DFT results

reaction ClO3F(g) + e⁻ → ClO3⁻(g) + F(g)
functional: r2SCAN-D4//ωB97X-D3(BJ)
remark: not checked against measurements
thermochemical onset at 0 K: -1.05 eV

the gas-phase dissociative ionization e⁻ + GeFI3 → GeFI2⁺ + I + 2 e⁻
functional: r2SCAN-D4//ωB97X-D3(BJ)
remark: not checked against measurements
thermochemical onset at 0 K: 10.48 eV

gas-phase negative-ion formation process BBr + e⁻ → Br⁻ + B
functional: PBE0-D3(BJ)//ωB97X-D3(BJ)
remark: not checked against measurements
thermochemical onset at 0 K: 1.15 eV

gas-phase dissociative ionization e⁻ + B(SiMe3)Cl2 → B(SiMe3)Cl⁺ + Cl + 2 e⁻
functional: B2GP-PLYP-D3(BJ)//ωB97X-D3(BJ)
remark: not checked against measurements
thermochemical onset at 0 K: 11.30 eV